Computed values

Calculations on trigonal Ba₃As₂S₈ (No. 164) (-0.75% (0001) biaxial strain) with PET-MAD-S 1.6+D3(BJ) (machine-learned potential) yield a cell volume per atom of 26.1 Å³/atom.

Calculations on rhombohedral In₅Al₃P₄Sb₄ (No. 160) with PET-OMAD-S (machine-learned potential) yield a cell volume per atom of 27.7 Å³/atom.

With r2SCAN, we obtain for rhombohedral Pt₂Ge₃Se₅ (No. 166) (at p = 3 GPa) a cell volume per atom of 19.3 Å³/atom.

With AM05, we obtain for CrFeIr2 (Pmmm) (remark: doubtful: it relaxed to a cell whose proportions differ from the given one's by over 8%) a cell volume per atom of 12.6 Å³/atom.

With r2SCAN, we obtain for rhombohedral CrTa₂NbN₄ (No. 160) a cell volume per atom of 10.3 Å³/atom.

Calculations on monoclinic Rb₂PdPtO₄ (No. 5) (C2 site ordering) with PBEsol (remark: doubtful: it relaxed to a cell whose proportions differ from the given one's by over 8%) yield a cell volume per atom of 21.4 Å³/atom.

With PBEsol, we obtain for CsKI2O6 (Pm) a cell volume per atom of 18.3 Å³/atom.

With PET-OMAD-S (machine-learned potential), we obtain for Ca3Y (P4/mmm) a cell volume per atom of 37.4 Å³/atom.

With PBEsol, we obtain for Ag2Al2STe3 (P1) a cell volume per atom of 27.2 Å³/atom.

Calculations on monoclinic Ag₃Zn₈ (No. 12) with HSE06 yield a cell volume per atom of 15.4 Å³/atom.

With PET-OMat-S (machine-learned potential), we obtain for rhombohedral PtCo₂CuAl₄ (No. 166) a cell volume per atom of 12.8 Å³/atom.

Calculations on tetragonal CaMg₂Au₂ (No. 139) with PBEsol yield a cell volume per atom of 21.9 Å³/atom.

Calculations on tetragonal CoFeAs (No. 129) with r2SCAN yield a cell volume per atom of 12.6 Å³/atom.

Calculations on hexagonal ZrNi₂Si (No. 194) with r2SCAN yield a cell volume per atom of 13.7 Å³/atom.

With HSE06+D3, we obtain for ScInTe3 (Cmc21) (-1.5% uniaxial strain along [100]) a cell volume per atom of 33.1 Å³/atom.

With r2SCAN, we obtain for cubic Cs₂MnI₆ (No. 225) a cell volume per atom of 42.5 Å³/atom.